Compound	Symmetry	Theory	Result
orthorhombic InAuMnTe3	Cmcm	r2SCAN+rVV10	In 5p PDOS per atom integrated over occupied states 1.7; Te 5s PDOS per atom integrated over occupied states 1.8; normalized first moment of the occupied Te 5s projected density of states about EF -11.44 eV; Te 5p PDOS per atom integrated over occupied states 4.4; normalized first moment of the occupied Te 5p projected density of states about EF -2.94 eV
triclinic C12H14IN6O2S	P-1	r2SCAN+rVV10	N 2p PDOS per atom integrated over occupied states 3.7; mean energy of the filled nitrogen 2p states measured from the valence band edge -6.12 eV; S 3p PDOS per atom integrated over occupied states 1.3; mean energy of the filled sulfur 3p states measured from the valence band edge -8.12 eV; I 5p PDOS per atom integrated over occupied states 5.7; mean energy of the filled iodine 5p states measured from the valence band edge -1.25 eV
triclinic BiSbCl6	P1	r2SCAN+rVV10	Cl 3p PDOS per atom integrated over occupied states 5.4; mean energy of the filled chlorine 3p states measured from the valence band edge -1.86 eV
rhombohedral PaAg3Rb2Br12	R-3m	r2SCAN+rVV10	Rb 4p PDOS per atom integrated over occupied states 6.0; normalized first moment of the occupied Rb 4p projected density of states about EF -11.06 eV; Ag 4d PDOS per atom integrated over occupied states 9.7; normalized first moment of the occupied Ag 4d projected density of states about EF -3.36 eV; Pa 6d PDOS per atom integrated over occupied states 2.6; Pa 5f PDOS per atom integrated over occupied states 1.6
triclinic C16H16O14U	P-1	r2SCAN+rVV10	C 2p PDOS per atom integrated over occupied states 2.5; mean energy of the filled carbon 2p states measured from the valence band edge -4.93 eV; O 2p PDOS per atom integrated over occupied states 4.7; mean energy of the filled oxygen 2p states measured from the valence band edge -3.88 eV
trigonal TbFe3B4O12	P3_121	r2SCAN+U	Tb 5d PDOS per atom integrated over occupied states 1.1; mean energy of the filled terbium 5d states measured from the valence band edge -3.40 eV; Fe 3d PDOS per atom integrated over occupied states 5.6; mean energy of the filled iron 3d states measured from the valence band edge -5.83 eV; B 2p PDOS per atom integrated over occupied states 1.0; mean energy of the filled boron 2p states measured from the valence band edge -4.80 eV
rhombohedral Cu6PdSr2Si	R-3m	r2SCAN	Pd 4d PDOS per atom integrated over occupied states 9.6; normalized first moment of the occupied Pd 4d projected density of states about EF -2.98 eV; Cu 3d PDOS per atom integrated over occupied states 9.8; normalized first moment of the occupied Cu 3d projected density of states about EF -3.24 eV; Si 3p PDOS per atom integrated over occupied states 3.8; normalized first moment of the occupied Si 3p projected density of states about EF -3.63 eV
monoclinic ZrCu2RbCsSe4	P2	r2SCAN+rVV10	Zr 4d PDOS per atom integrated over occupied states 3.0; Se 4p PDOS per atom integrated over occupied states 4.8; mean energy of the filled selenium 4p states measured from the valence band edge -2.48 eV